We ran PBEsol on a 2D sheet of ordered AlTe₀.₅S₀.₅ (remark: doubtful) and found that its valence band maximum below the vacuum level is 4.82 eV.
When Al2PO5 (P-1) is calculated with PBEsol, the cell volume per atom is 9.8 Å³ per atom.
When ScGe2SbTe5 (P3m1) is calculated with rVV10, the a is 4.284 Å and the unit-cell edge length c is 17.28 Å.
When orthorhombic Pt₅NiGe₃Si (Amm2, orthorhombic) is calculated with PBEsol, the electronic density of states near the Fermi level (within about 0.2 eV) is 0.407 states/eV per atom.
When tetragonal ordered Hf₀.₅Zr₀.₅O₂ (P4̄m2, tetragonal) (ε_biaxial = +2.4%, strain plane (001)) is calculated with LDA, the a is 3.632 Å and the unit-cell edge length c is 5.059 Å.
When Ti2CdPb (Pmmm) is calculated with LDA, the electronic density of states near the Fermi level (within about 0.4 eV) is 0.952 states/eV per atom.
We ran r2SCAN+rVV10 on orthorhombic ordered Ta₀.₅Nb₀.₅N (Amm2, orthorhombic) (remark: doubtful: it includes the strain energy of another functional's geometry) and found that its enthalpy of formation is -1.39 eV atom⁻¹.
We ran PBEsol on the F_C defect (site 1 of 2) in monoclinic HfZr₄C₂N₃ (Cm, monoclinic) (site fraction 1/6) and found that its electronic density of states near the Fermi level (within about 0.4 eV) is 0.273 states/eV per atom.
We ran PBEsol on the (100) tetragonal RbLiS surface (P4/nmm, tetragonal) (6.5-Å-thick slab) and found that its electron affinity is 1.94 eV.
We ran PBE on alpha-cesium lead chloride and found that its ρ is 3.944 g/cm3, its mean nearest-neighbor separation is 3.101 Å, its a is 5.728 Å and its mean bond length at the Cl site for 2-fold coordination is 2.864 Å. In experiments on it, the density is 4.168 g/cm³ (cubic perovskite, 323 K, X-ray density) and a = 5.61 Å (cubic perovskite).
When the (101̄0) trigonal NiAl₂ surface (P3̄m1, trigonal) (12.0-Å-thick slab) is calculated with LDA (remark: doubtful), the electronic density of states near the Fermi level (within about 0.2 eV) is 0.417 states/eV per atom.
We ran r²SCAN on the (112̄0) hexagonal LaAgO₂ surface (P6₃/mmc, hexagonal) (5.8-Å-thick slab) (remark: doubtful: it includes the strain energy of another functional's geometry) and found that its surface formation energy is 0.82 J/m2.
When a 2D sheet of monoclinic SnSSe (P2₁/m, monoclinic) (1L nanosheet) is calculated with r2SCAN+D3(BJ), the cleaving energy is 0.28 J/m2.
We ran PET-OMat-S (machine-learned potential) on a sheet of BiBr3 (C2/m) (1 layer) (remark: doubtful: it includes the strain energy of another functional's geometry) and found that its enthalpy of formation is -0.92 eV atom⁻¹.
We ran PBEsol on the In_Sn defect in hexagonal AgCu₂Sn (P6̄m2, hexagonal) (site fraction 1/8) and found that its electronic density of states near the Fermi level (within about 0.4 eV) is 0.400 states/eV per atom.
When a (001) film of ScSb (about 12 Å thick) is calculated with PBEsol, the electronic density of states near the Fermi level (within about 0.2 eV) is 0.183 states/eV per atom.
We ran PBEsol on the (110) tetragonal RuNiGe₂ surface (P4/mmm, tetragonal) (8.5-Å-thick slab) and found that its mean nearest-neighbor separation is 2.497 Å, its film thickness t from the outermost nuclear positions is 6.641 Å and its minimum nearest-neighbour distance is 2.410 Å.
When the Sn_Bi defect in tetragonal KBiF₆ (potassium hexafluorobismuthate) (P4₂/mcm, tetragonal) (site fraction 1/4) is calculated with PBEsol, the a is 5.413 Å, the unit-cell edge length c is 9.679 Å, the ⟨d_NN⟩ (dopant site, 6-fold coordination) is 1.987 Å and the relative change in mean atomic volume is -0.662 %.
When As substituting for Te (site 5 of 6) in MgZnTe2 (P3m1) (16.7% As) is calculated with PBEsol, the a is 4.320 Å, the ⟨d_NN⟩ (dopant site, 4-fold coordination) is 2.593 Å and the relative change in mean atomic volume is -3.393 %.
We ran r²SCAN on the Ge_P defect (site 4 of 4) in rhombohedral Cu₄SnP₁₀ (R3m, rhombohedral) (Ge doping level: 10%) and found that its a is 7.357 Å, its unit-cell edge length c is 17.76 Å, its ⟨d_NN⟩ (dopant site, 3-fold coordination) is 2.350 Å and its relative change in mean atomic volume is 2.340 %.
We ran PBE+D3(BJ) on a sheet of VSe2 (P-3m1) (4 layers) (remark: not the ground state) and found that its cleaving energy is 0.62 J/m2.
We ran r²SCAN on the (010) monoclinic Al₄PAs₂Sb surface (Cm, monoclinic) (10.2-Å-thick slab) and found that its electron affinity is 4.54 eV.
We ran PBE on orthorhombic ordered PtSi₀.₅Ge₀.₅ (Pmc2₁, orthorhombic) and found that its electronic density of states near the Fermi level (within about 0.4 eV) is 0.251 states/eV per atom.
We ran HSE06@PBE on the neutral v_Ge defect in orthorhombic ZrGeO₄ (zirconium germanate) (Cmmm, orthorhombic) (calculated in a cell of 24 atoms) and found that its calculated maximum bandgap in the neighbourhood of the Fermi energy is 2.558 eV, its calculated E_LUMO − E_HOMO is 1.856 eV, its net μ_spin per cell is 4 μB and its largest on-site spin moment is 0.642 μB.
When trigonal CaCd₂As₂ (P3̄m1, trigonal) is calculated with HSE06, the calculated bandgap is 1.12 eV.
We ran revPBE on the Bi_Sn defect in rhombohedral SnSi₅C₆ (R3, rhombohedral) (site fraction 1/4) (remark: doubtful: the moment doesn't fit the electron count, so bands are partly filled on this k-mesh) and found that its net μ_spin per cell is 0.776 μB and its largest on-site spin moment is 0.121 μB.
When CaSn3Se3S (Pm-3m) is calculated with MACE-MPA-0+D3(BJ) (machine-learned potential), the cell volume per atom is 25.9 Å³ per atom.
When the neutral Hᵢ defect in tetragonal Bi₂O₂Se (bismuth oxyselenide) (I4/mmm, tetragonal) (25-atom host supercell, chemical potentials taken from the elemental phases) is calculated with r²SCAN, the energy of formation is 1.39 eV.
We ran PBEsol on Hg substituting for Ga in Al2GaNP2 (P3m1) (1 in 4) and found that its a is 3.652 Å, its unit-cell edge length c is 9.098 Å, its ⟨d_NN⟩ (dopant site, 4-fold coordination) is 2.444 Å and its relative change in mean atomic volume is 1.881 %.
When a 2D sheet of WS₂ (tungsten disulfide) is calculated with HSE06, the valence band maximum below the vacuum level is 6.12 eV.
We ran PET-OMat-S (machine-learned potential) on the (110) tetragonal NbW₂CrP₂ surface (P4mm, tetragonal) (9.0-Å-thick slab) and found that its surface formation energy is 1.65 J/m2.
When monoclinic ordered Zr₀.₅Ti₀.₅Si (P2₁/m, monoclinic) is calculated with PBEsol (remark: without LO-TO splitting), the maximum zone-center phonon frequency (no LO-TO splitting) is 428 cm⁻¹.